Simulation summary

Compound	Space group	System	Method	Remark	Result	experiment
hexagonal zinc monoselenide	-	(10-10) surface plane, d_slab = 10.3 Å	DFT (PBEsol)	-	ionisation energy 5.66 eV	ZnSe (phase not stated): ionisation energy = 6.82 eV (photothreshold)
La₂Au₂SnAs	P-6m2, hexagonal	(11-20) surface plane, d_slab = 7.0 Å	DFT (PBE)	-	average nearest-neighbor distance 2.822 Å; slab thickness d between the centres of the outermost atoms 5.390 Å; minimum atomic pair distance r_min 2.538 Å	-
SrPd₂As₂	I4/mmm, tetragonal	(100) surface plane, d_slab = 4.4 Å	PBE+rVV10L	-	work function Φ 3.95 eV	-
vacancy-ordered double perovskite cesium hexachlorotellurate(IV)	-	(111) surface plane, d_slab = 12.1 Å	DFT (PBE)	-	surface energy 0.06 J/m2	-
CdHgZn₂S₄	P3m1, trigonal	-	Stillinger-Weber (force field)	-	bulk elastic modulus 83 GPa	-
FeB-type TiSi	Pnma	Mg substituting for Ti, 6.25% Mg	DFT-LDA	-	cell parameter a 6.465 Å; b-axis lattice constant 3.593 Å; lattice parameter c 4.947 Å; mean dopant–neighbour distance over the 7 closest atoms 2.649 Å; lattice volume change on a per-atom basis 1.094 %	-
Pb₄SnSe₃Te₂	R3m, rhombohedral	(11-20) surface plane, d_slab = 8.9 Å	PBE+rVV10L	doubtful: it includes the strain energy of another functional's geometry	surface energy 0.38 J/m2	-
Fe₂PtNi	Cmmm, orthorhombic	neutral vacant Pt site, 32-atom supercell, elemental reference states	r2SCAN meta-GGA	-	energy of formation 2.55 eV	-
AgCuIn₄	I422, tetragonal	(100) surface plane, d_slab = 6.8 Å	DFT (PBEsol)	-	surface energy 0.65 J/m2	-
WMoCuAl5	P4/mmm	-	DFT (PBEsol)	-	near-Fermi-level density of states (DOS, window half-width ≈ 0.4 eV) 0.189 states/eV per atom	-
ordered Si₀.₅Ge₀.₅	Amm2, orthorhombic	(010) surface plane, hydrogen-terminated film, 9.9 Å thick	DFT-LDA	-	EA 3.67 eV	-
Nb₆AlAu	Pm-3, cubic	-	DFT (PBEsol)	-	D_calc 9.440 g/cc; average nearest-neighbor distance 2.649 Å; cell parameter a 5.161 Å; average distance d_avg from Au to the 12 nearest atoms 2.887 Å; average distance d_avg from Al to the 12 nearest atoms 2.883 Å	-